DFT results

compound	space group	system	functional	remark	result
BaSrIrGa	Cm, No. 8	-	LDA	-	average DOS within approximately ±0.4 eV of the Fermi level 0.764 states/eV per atom
CaAuIn$_{2}$	Cmcm, No. 63	(001) face, 11.3 Å film	PBEsol	-	E$_{vac}$ − E$_{F}$ 4.08 eV
ordered Sn$_{0.5}$Ge$_{0.5}$Se$_{2}$	P1, No. 1	-	PET-OMat-S+D3(BJ) (machine-learned potential)	-	K$_{0}$ 16 GPa
AuCoO$_{2}$	R$\bar{3}$m, No. 166	(11$\bar{2}$0) face, 7.2 Å film	r2SCAN	-	surface energy σ 1.37 J m⁻²
HfWTi$_{2}$O$_{8}$	Cmmm, No. 65	Hf$_{\mathrm{Ti}}^{0}$ defect, 24-atom cell	r2SCAN	-	average DOS within approximately ±0.4 eV of the Fermi level 0.498 states/eV per atom
Hf6CuAs2	P-62m	(10-10) surface, 12.7 Å film	HSE06	-	average DOS within approximately ±0.2 eV of the Fermi level 0.638 states/eV per atom
NaSrLaBr6	P3	neutral Br vacancy (next to 8 Br, 2 La, 1 Na and 1 Sr), 27-atom cell	HSE06	-	average outward displacement of the defect's nearest neighbors -0.041 Å; maximum host-atom displacement 0.320 Å
Ba2CdAsBi	Cmc21	(110) surface, 9.1 Å film	HISS	-	E$_{vac}$ − E$_{CBM}$ 1.83 eV
ordered GeS$_{0.2}$Se$_{0.6}$Te$_{0.2}$	R3m, No. 160	-	PBEsol	-	volume 22.2 Å3/atom
Ag$_{4}$SiSe$_{4}$	Cm, No. 8	-	HISS	-	electron effective mass 0.23 m_0
MnSb4Se7	C2/m	neutral Sb vacancy (7-fold site), 36-atom cell	r2SCANh	not the ground state	net spin magnetic moment per cell 12 μB; maximum site-projected spin moment 4.436 μB
Pt$_{2}$Ni	I4$_{1}$/amd, No. 141	-	vdW-DF-C09	-	total magnetic moment per atom 0.41 μ_B/atom
ordered Ga$_{0.625}$Al$_{0.375}$Sb	Cmm2, No. 35	Al$_{\mathrm{Ga}}^{0}$ defect (site 1 of 4), 32-atom cell	PBEsol	-	calculated max. energy gap near E$_{F}$ 0.551 eV; calculated ε(lowest unoccupied) − ε(highest occupied) 0.551 eV
SbN$_{2}$F$_{5}$	Immm, No. 71	As$_{\mathrm{N}}$ defect, 1 in 8	r2SCAN+D3(BJ)	-	substitution energy E$_{sub}$ 2.88 eV
HPN2	P212121	(100) surface, 9.3 Å film	r2SCAN	-	E$_{vac}$ − E$_{CBM}$ 3.54 eV
Mn3Pt2Ni5	Pmmm	-	r2SCAN	-	formation energy from the elements -0.22 eV atom⁻¹
Ca$_{4}$GeTe$_{4}$S	I4, No. 79	-	PET-OMAD-S (machine-learned potential)	-	elastic stiffness constant C$_{44}$ 15.14 GPa; maximum phonon frequency at Γ (simulation cell) 239.3 1/cm; ΔE$_{mix}$ vs. I4 Ca$_{4}$GeS$_{5}$ and I4 Ca$_{4}$GeTe$_{5}$ 22.64 meV atom⁻¹; ν$_{H}$ 0.248; longitudinal wave velocity of the polycrystalline aggregate 4.070 km/s; shear sound speed (polycrystalline) 2.357 km/s
Sc$_{3}$Au$_{2}$CuZn$_{3}$	P$\bar{6}$2m, No. 189	-	PET-OMat-S (machine-learned potential)	doubtful: it relaxed to a cell whose proportions differ from the given one's by over 8%	frequency of the lowest Γ-point optical mode (negative values denote imaginary frequencies) 78.92 1/cm
LiSiGeAs$_{3}$	Cc, No. 9	-	r2SCAN	doubtful: the gap is so narrow that the bands may be crossed or inverted	calculated energy band gap 0.09 eV
Zn5STe4	Imm2	-	Stillinger-Weber (force field)	-	frequency of the lowest Γ-point optical mode (negative values denote imaginary frequencies) 53.19 1/cm
Y$_{4}$GeBiSe$_{2}$	P2/m, No. 10	Pb$_{\mathrm{Bi}}$ defect, 1 in 4	HSE06	-	average DOS within approximately ±0.4 eV of the Fermi level 0.212 states/eV per atom
RbGaSbH	P3m1, No. 156	(11$\bar{2}$0) face, 6.5 Å film	PBEsol	-	E$_{vac}$ − E$_{CBM}$ 2.79 eV
Ba$_{2}$TlPCl$_{2}$	P$\bar{6}$m2, No. 187	(11$\bar{2}$0) face, 6.7 Å film	WC	-	E$_{vac}$ − E$_{CBM}$ 2.55 eV
Pb$_{2}$CdSnTe$_{4}$	P4mm, No. 99	(110) face, 15.8 Å film	HSE06	-	ionization potential 4.60 eV
RuAl6Si2	P31m	neutral Si vacancy, 27-atom cell	r2SCAN+SOC	-	average DOS within approximately ±0.4 eV of the Fermi level 0.344 states/eV per atom
TiIn$_{3}$	I4/mmm, No. 139	-	PBEsol	-	Debye temperature from elastic constants 295.4 K
Mn2AuC	R-3m	-	r2SCAN	-	formation energy from the elements -0.14 eV atom⁻¹
EuHg	Pm$\bar{3}$m, No. 221	(110) face, 13.4 Å film	r2SCAN	-	surface energy σ 0.67 J m⁻²
V$_{2}$Al$_{3}$	P4$_{1}$32, No. 213	(001) face, 6.6 Å film	HSE06	-	calculated energy band gap 0.00 eV
Rh$_{3}$Zn$_{2}$Al	Cmmm, No. 65	-	optB88-vdW	-	calculated energy band gap 0.00 eV
Zr5Al3	Fmmm	-	r2SCAN	-	volume 20.2 Å3/atom
ordered HfTa$_{0.5}$Nb$_{0.5}$Ge	Immm, No. 71	(001) face, 22.0 Å film	HSE06	-	average DOS within approximately ±0.2 eV of the Fermi level 0.363 states/eV per atom